B4 zinc oxide, substitutional Li impurity at the Zn site complexed with a substitutional Si impurity at the Zn site (LiZn–SiZn), charge +1, atom: Li with 4 O at 1.92 to 2.22 Å, part of the defect | r²SCAN | ground-state Bader charge of Li: 0.86 e